First-principles data

wurtzite aluminum nitride (No. 186), $\mathrm{Li_{Al}}$–$\mathrm{Ge_{Al}}$, charge 0, spin 1/2, about Cs symmetry, nucleus: N with 4 Al at 1.89 to 1.91 Å, 2.88 Å from the atom with the most spin, mean of 2 alike
functional: HSE
isotropic ¹⁴N hfcc: 3.55 MHz
axial part b of the ¹⁴N hyperfine interaction (A∥ = a$_{iso}$ + 2b): 2.51 MHz
¹⁴N nuclear quadrupole coupling constant: 0.20 MHz
quadrupole asymmetry parameter: 0.45
∫(ρ↑ − ρ↓) dV over the atom's Voronoi cell: 0.043 electrons
net s-electron spin within the atom's projector augmented-wave sphere: 0.002 electrons